Calculated properties

monoclinic CuPtGe2O7 in #12 | r2SCAN+U | magnetic moment 0.0 μ_B/atom
orthorhombic HgAsP in #24 | r2SCAN+rVV10 | mean atomic volume 24 Å³ per atom
TiW2O6 in P42/mnm | r2SCAN+U | shear modulus 75 GPa | Young's modulus of elasticity 205 GPa
monoclinic K2Cu2(SeO3)3 in #12, temperature: 300 | Boltzmann equation in r2SCAN+U | mean fractional linewidth ⟨Γ/ω⟩ at T = 300 K from the r2SCAN+U phonon Boltzmann equation 4.80 % | relative contribution of phonon coherences to the lattice thermal conductivity at 300 K (BTE, r2SCAN+U) 31.00 %
orthorhombic ZnSiN2 in Pna21 | r²SCAN | ε∞ (r2SCAN) 4.79
rhombohedral CaHf3S6 in #148 | r2SCAN+rVV10 | shear modulus 35 GPa | Young's modulus of elasticity 87 GPa
TiMn2Co6Si3 in Immm | GGA-PBEsol | e-ph-limited resistivity at 300 K, minimised over current direction 29.16 μΩ cm | mean spin polarisation of the phonon-limited current 100 % | magnitude of the mean spin polarization P of the phonon-limited conductivity 100 % | phonon-limited current spin polarization P, maximized over direction 100 %
tetragonal BaZrN2 in #129, temperature: 300, bands: hse06, carriers: electrons, doping: 19 | strained cells' levels (r2SCAN, without spin-orbit coupling) | electron DP constant 3.1 eV